Calculated properties

Q: What does RPBE give for boron diffusion along the CSL heterointerface of Rh(111) and O-terminated low-quartz SiO2(0001) (13:4 surface unit cells, twist angle 13.9°, in-plane strain in SiO2 of -1.5% and -1.5%) (remark: the same calculation in r2SCAN missed its lab check; an idealized interface; metastable, as the host can rebuild around the defect; some host atoms leave their sites in the lowest form)?
A: The relative energy of interstitial B, referenced to the most stable B state there is 1.02 eV.